In3(BF4)2 (R-3m) by r²SCAN → L* value 52, CIELAB a* -2, b* coordinate in CIELAB colour space -11, CIE 1976 a,b chroma 11